DFT results

Calculations on La4Ag (I4/mmm) with DFT-r2SCAN yield a wavelength at the reflectance minimum of 630 nm and a reflectance at the dip of 60 %.
With r2SCAN+rVV10, we obtain for C14H12IN3O6 (P-1) an energy above the convex hull of 400 meV/atom, a cohesive energy of 4.87 eV/atom, a density of 1.94 g/cm³ and a formation energy per atom including spin-orbit coupling of -0.182 eV/atom.
Calculations on TlBe2(BO3)F2 (R32) with r2SCAN shifted to the HSE06 gap yield a real part of the refractive index at 589 nm with the electric field perpendicular to c of 1.68 and a c-axis refractive index at 589 nm of 1.65.
Calculations on CaIrAl4Si2 (P4/mmm) with DFT-r2SCAN yield a heat of formation of -0.60 eV/atom.
With DFT-r2SCAN, we obtain for Ti3Pd12Zn (P4/mmm) a maximum ρλ over the transport axes of 33.0 ×10⁻¹⁶ Ω m².
Calculations on Zn2NF (Pna21) with DFT-r2SCAN yield an elastic tensor component C11 of 101 GPa, an elastic tensor component C12 of 34.7 GPa, an elastic tensor component C13 of 41.0 GPa, an elastic tensor component C22 of 39.6 GPa, an elastic tensor component C23 of 34.0 GPa and an elastic tensor component C33 of 63.1 GPa.
With DFT-r2SCAN, we obtain for MgPd2Zn (P4/mmm) an electric field gradient (EFG) Vzz at magnesium nuclei of -0.42 ×10²¹ V/m², an asymmetry parameter η of the Mg EFG tensor of 0.00, a Mg quadrupolar coupling magnitude of 2.02 MHz, a highest pure quadrupole resonance frequency of magnesium of 0.607 MHz, an electric field gradient (EFG) Vzz at palladium nuclei of 3.74 ×10²¹ V/m² and an asymmetry parameter η of the Pd EFG tensor of 0.00.
With DFT-r2SCAN, we obtain for Mg6Au5Ge (Cmmm) a volume-specific absorption cross-section σ_abs/V of a small sphere in H₂O (400–700 nm) of 8.1 μm²/μm³ and a volume-specific absorption cross-section σ_abs/V of a small sphere in H₂O (700–1350 nm) of 1.5 μm²/μm³.
Calculations on BaMg (Pm-3m) with DFT-r2SCAN yield an elastic tensor component C11 of 23.7 GPa, an elastic tensor component C12 of 13.1 GPa and an elastic tensor component C44 of 17.8 GPa.
With DFT-r2SCAN, we obtain for Zr12Co5Bi (Immm) a total DOS at the Fermi energy calculated with SOC of 0.74 per eV per atom.
Calculations on Tl2AgCuCl5 (Cmc2_1) with r2SCAN+U+rVV10 yield a maximum ρλ over the transport axes of 519 ×10⁻¹⁶ Ω m².
Calculations on Y3Ag2Zn (P4/mmm) with DFT-r2SCAN yield a plasma frequency of 3.98 eV, a Fermi-surface rms average of vF of 4.73 ×10⁵ m/s, a λ × ρ0 of 15.3 ×10⁻¹⁶ Ω m², a lowest free-carrier plasma energy of 3.78 eV, an ωp,max of 4.07 eV and a resistivity–mean free path product along the best axis of 14.7 ×10⁻¹⁶ Ω m².